DFT-PBEsol predicts that bromine at the oxygen position (BrO) (3-fold site) in baddeleyite-type HfO2 (on 1 of 16 sublattice sites) has a cell spin magnetic moment of 0.970 μB and a highest spin moment of any atom of 0.159 μB.
r²SCAN+SOC gives gold at the cobalt position (AuCo) in HfCo2Ga (P4/mmm, #123) (on 1 of 16 sublattice sites) (remark: doubtful: the average over energy may be far from the value at the Fermi level itself, and can even change the other way) a density of states within about 0.4 eV of the Fermi energy of 0.667 states/eV per atom.
TPSS gives Cu4Cd2HfSnS8 (Amm2, #38) a calculated electronic band gap of 0.57 eV.
DFT (r2SCAN) predicts that Al6As5Sb (P-4m2, #115) has an a of 4.077 angstrom and a unit-cell parameter c of 17.26 angstrom.
DFT-PBEsol predicts that Cl substituting for S (site 5 of 7) in Cd5Zn3S7Se (P3m1) (1 in 21) has a substitutional energy of 0.94 eV.
PET-OMat-S (machine-learned potential) predicts that a neutral B vacancy in K2B2Se7 (P-1) (44-atom cell, from the pure elements) has a ΔEf of 1.83 eV.
MACE-MPA-0 (machine-learned potential) gives silver at the iridium position (AgIr) in Mg3Ir2Cu (C2/m, #12) (on 1 of 8 sublattice sites) a substitutional energy of 0.08 eV.
DD-RSH-CAM gives a neutral strontium-on-thallium antisite defect (SrTl) (site 2 of 2) in SrTl2SnCl6 (R3, #146) (30-atom supercell) a calculated ε(lowest unoccupied) − ε(highest occupied) of 2.760 eV, a cell spin magnetic moment of 1 μB and a highest spin moment of any atom of 0.298 μB.
hybrid DFT (HSE06) predicts that Ru5Co (P-3m1, #164) has a density of states within about 0.4 eV of the Fermi energy of 0.629 states/eV per atom, a spin polarization ratio near the Fermi energy of -2.35 % and a highest spin moment of any atom of 2.166 μB.
TASK gives K3Cd3OCl8 (P1, #1) (two dopants in close proximity) a cell spin magnetic moment of 2 μB and a highest spin moment of any atom of 0.851 μB.
RPA@r²SCAN gives HfScZnAl3 (R3m, #160) an energy relative to the composition-weighted average of Sc2ZnAl3 and Hf2ZnAl3 in their R-3m forms of 19.04 meV/atom.
MACE-MPA-0 (machine-learned potential) predicts that Fe5Ga (C2/m, #12) (remark: without LO-TO splitting) has a highest-frequency Γ mode without LO–TO splitting of 272 cm⁻¹.